Cu₂CaO₄ (I4₁/a, no. 88), under biaxial strain of -4.5% in the (001) plane, other dimensions fixed; r2SCAN; computed energy gap: 0.96 eV
Pt₂MoW (Pm, no. 6); r2SCAN; volume per atom: 15.3 A^3/atom
SnSiO₄ (P6₃, no. 173); PBE; E_form: -1.98 eV/atom
Ta3NbO10 (Amm2); PET-MAD-S 1.6 (machine-learned potential); wavenumber of the lowest-lying optical phonon at the Brillouin zone centre (negative if imaginary): 44.57 1/cm
AuSbS₂ (C2/m, no. 12), at 1 GPa; PBE+D3; total DOS at the Fermi energy: 0.227 states/eV per atom; mean Fermi velocity ⟨vF⟩: 8.456 10⁵ m/s
Ta₂AsP (Imm2, no. 44), (001) plane strained biaxially by +0.5%; PBE; D(E) averaged from about 0.2 eV below to about 0.2 eV above EF: 0.142 states/eV per atom; strain energy: 0.886 meV per atom; average in-plane stress (tensile positive): 1.751 GPa
NiPtGe₂ (Pmc2₁, no. 26), -1% [001] uniaxial strain; PBE; D(E) averaged from about 0.2 eV below to about 0.2 eV above EF: 0.309 states/eV per atom; strain energy: 0.657 meV per atom; uniaxial stress (+ tensile, − compressive): -1.380 GPa
HgCd₂BeTe₄ (Pm, no. 6), under biaxial strain of +1.5% in the (010) plane, other dimensions fixed; PBE0@PBE; computed energy gap: 1.81 eV